Calculated properties

Q: What does DFT-HSE06 give for the (0 0 1) surface of Ti6AuGa5 (Immm) (17.7 Å thick film) (remark: doubtful: it includes the strain energy of another functional's geometry)?
A: The γ_surf is 1.74 J/m^2.

Task: estimate the DFT-r2SCAN result for the (1 1 0) surface of NbRu3Ge2 (P4/mmm) (4.2 Å thick film).
Answer: γ_surf 1.71 J/m^2

Task: estimate the r2SCAN+D3(BJ) result for the (1 1 0) surface of Ca2Mg3Y (P4/mmm) (5.4 Å thick film).
Answer: γ_surf 0.83 J/m^2

Task: estimate the r2SCAN+D4 result for the (1 0 0) surface of sodium aurate (NaAuO2) (Cmcm) (5.4 Å thick film).
Answer: γ_surf 0.39 J/m^2

Task: estimate the MACE-MPA-0 (machine-learned potential) result for the (1 0 1) surface of Ba9Ga4 (I4/m) (10.4 Å thick film).
Answer: γ_surf 0.21 J/m^2

Task: estimate the DFT-HSE06 result for the (101) surface of Sc4RuZn (P4/mmm) (12.4 Å film) (remark: doubtful: it includes the strain energy of another functional's geometry).
Answer: γ_surf 1.61 J/m^2

Q: What does DFT-PBEsol give for the (11-20) surface of Zr4GeC2As (P-6m2) (5.0 Å thick film)?
A: The γ_surf is 2.18 J/m^2.

Q: What does rev-vdW-DF2 give for the (0 1 0) surface of ordered LaGa0.5Al2.5 (Amm2) (16.5 Å thick film) (remark: doubtful: it includes the strain energy of another functional's geometry)?
A: The γ_surf is 1.33 J/m^2.